Simulation summary

SrPt2Al in R-3m
functional: optB88-vdW
lowest optical phonon at the zone centre (negative if imaginary): 92.09 cm⁻¹

Sn<sub>2</sub>HfS<sub>3</sub>Se<sub>3</sub> in R3, constrained to the TiSn<sub>2</sub>S<sub>3</sub>Se<sub>3</sub> lattice
functional: rVV10
lowest optical phonon at the zone centre (negative if imaginary): 53.81 cm⁻¹

Rh<sub>3</sub>BaB<sub>2</sub> in P6/mmm, -2% (0001) biaxial strain
functional: SevenNet-0 (machine-learned potential)
lowest optical phonon at the zone centre (negative if imaginary): 59.74 cm⁻¹

SnGe<sub>4</sub>Si in P3m1
functional: MACE-MPA-0 (machine-learned potential)
lowest optical phonon at the zone centre (negative if imaginary): 51.45 cm⁻¹